{"formula": "Ca2RhH5", "sg": "P4/nmm", "xc": "an optimally tuned hybrid (PBE-based, with a spin-orbit correction)", "excess of the minimum direct energy gap over Eg as predicted by the optimally tuned hybrid [eV]": 0.00}
{"formula": "MgNi6Ge6", "sg": "P6/mmm, No. 191", "xc": "r2SCAN", "magnetic moment [μB per atom]": 0.00}